Q: What does RPBE//rev-vdW-DF2 give for CH3CH2I adsorbed on the (0001) face of ruthenium with an existing adlayer of 1.9 EtCp/nm² (slab area 1.59 × 10⁻¹⁴ cm² per cell) (remark: the same calculation in rev-vdW-DF2 missed its lab check on clean surfaces; the clean surface's cell may differ in width)?
A: The change in adsorption energy from the clean surface (positive if weaker) is 0.38 eV.

Task: estimate the r2SCAN+rVV10//rev-vdW-DF2 result for Mo(CH2CHCH2)Cp(CO)2 adsorbed on Mo(110) precovered with 2.9 CH2CHCH2 per nm² (slab area 1.75 × 10⁻¹⁴ cm² per cell) (remark: the same calculation in rev-vdW-DF2 missed its lab check on clean surfaces; the layer rearranges into a higher form than its reference, and a lower one may exist; an adsorbed state may be short-lived; it may split as it lands; the search may have missed a lower arrangement of the layer).
Answer: change in adsorption energy from the clean surface (positive if weaker) 2.89 eV

Task: estimate the r2SCAN+rVV10//rev-vdW-DF2 result for Al(CH3)3(ads) on NiAl(110) (Al/Ni-terminated, precovered with Cp at 1.8 × 10¹⁴ cm⁻²) (slab area 1.64 × 10⁻¹⁴ cm² per cell) (remark: the same calculation in rev-vdW-DF2 missed its lab check on clean surfaces; the clean surface's cell may differ in width).
Answer: change in adsorption energy from the clean surface (positive if weaker) 0.25 eV

Task: estimate the r2SCAN+rVV10//rev-vdW-DF2 result for Ir(C2H4)2(acac) adsorbed on Ir(211) precovered with 4.4 Al per nm² (1.82 nm² cell, acac: acetylacetonate) (remark: the same calculation in rev-vdW-DF2 missed its lab check on clean surfaces; an adsorbed state may be short-lived; it may split as it lands).
Answer: change in adsorption energy from the clean surface (positive if weaker) 0.42 eV

Q: What does RPBE//rev-vdW-DF2 give for the HI adsorbate on the Al termination of θ-CuAl2(001) with an existing fluorine adlayer of 10.9 atoms nm⁻² (slab area 1.46 × 10⁻¹⁴ cm² per cell) (remark: the same calculation in rev-vdW-DF2 missed its lab check on clean surfaces; the surface itself rearranges; the layer rearranges into a lower form than its reference; an adsorbed state may be short-lived; the search may have missed a lower arrangement of the layer; may include a further rebuilding of the surface)?
A: The change in adsorption energy from the clean surface (positive if weaker) is 0.43 eV.

Task: estimate the optB88-vdW//rev-vdW-DF2 result for H2 on Cp-precovered Rh(111) (2.5 Cp/nm²) (slab area 1.57 × 10⁻¹⁴ cm² per cell) (remark: the same calculation in rev-vdW-DF2 missed its lab check on clean surfaces; an adsorbed state may be short-lived; it may split as it lands; the clean surface's cell may differ in width).
Answer: change in adsorption energy from the clean surface (positive if weaker) 0.25 eV